Calculated properties

Formula, Space group, Case, Method, Remark, Result, experiment
double perovskite LiLa₂OsO₆, -, -, PBEsol, -, ΔE_f -2.54 eV per atom, -
Sc₃HfCo₄, Pmmm, -0.75% (001) biaxial strain, r²SCAN, -, net magnetic moment μ 0.20 Bohr magnetons per atom, -
Nb₃Ni₂, P6₃/mmc, at the lattice parameters of Nb₃Pt₂, HSE06, -, theoretical bandgap energy 0.00 eV, -
ordered PbS₀.₂₅Se₀.₅Te₀.₂₅, P2/m, -, r²SCAN, -, theoretical bandgap energy 0.48 eV, -
Zr₂PtRu₃Si₄, P4̄m2, -, AM05, -, average volume per atom 15.4 Å³ per atom, -
Ni9AuSn2, P4/mmm, -, TM, -, average DOS within approximately ±0.4 eV of the Fermi level 1.071 states/eV per atom; near-E_F spin polarization -34.02 %; highest spin magnetic moment among all atomic sites 0.531 Bohr magnetons, -
ordered AgTaSe₂.₅S₀.₅, Cm, -1% [010] uniaxial strain, PBEsol, -, average DOS within approximately ±0.2 eV of the Fermi level 0.099 states/eV per atom; strain energy 0.776 meV/atom; uniaxial tensile stress (negative in compression) -0.973 GPa, -
CdBr₂, -, "two-dimensional structure, uniaxial strain ε_yy = +1%, y in-plane and ⊥ shortest lattice vector", MACE-MPA-0+D3(BJ) (machine-learned potential), -, wavenumber of the lowest-lying optical phonon at the Brillouin zone centre (negative if imaginary) 63.04 cm⁻¹, -
Cu₂HgSnS₂Se₂, P1, -, optPBE-vdW, doubtful: it includes the strain energy of another functional's geometry, ΔE_f -0.29 eV per atom, -
Ga₂Al₂BAs₅, R3m, -, r²SCAN, -, ΔE_f -0.32 eV per atom, -
Au₂Ag₆Bi, Immm, [100]–[001] shear strain: +1.5%, r²SCAN+SOC, doubtful, average DOS within approximately ±0.2 eV of the Fermi level 0.252 states/eV per atom, -
SnSb₄Se₇, P3̄m1, -, rev-vdW-DF2, -, bulk modulus B_0 41 GPa, -
Cu₄Ag₅, I4/mmm, -, EAM (force field), -, average volume per atom 15.2 Å³ per atom, -
Zr₃HfCN₃, P4/mmm, -, HSE06, -, wavenumber of the lowest-lying optical phonon at the Brillouin zone centre (negative if imaginary) 176.0 cm⁻¹, -
Cs₂CrBr₆, Fm3̄m, +2% [110] uniaxial strain, r²SCAN, -, calculated density 4.268 g cm⁻³; avg. NN distance r_NN 2.786 Å; smallest first-neighbour distance of chromium 2.495 Å; d_max from Cr to its first coordination shell 2.505 Å; ⟨ε_⊥⟩ -0.675 %, -
Ag₆Si₂O₇, P2/c, -, r²SCAN, -, a-axis length 7.952 Å; lattice constant b 5.286 Å; c-axis length 10.59 Å; calculated density 6.724 g cm⁻³; avg. NN distance r_NN 1.876 Å; smallest first-neighbour distance of silver 2.179 Å, "density = 6.58 g/cm³ (monoclinic, single crystal)"